crystal	space group	system	theory	calculated smallest direct gap [eV]
Cs2LiSbBr6	Amm2, orthorhombic	+1.5% shear strain between [001] and [100]	HSE06 hybrid DFT	0.938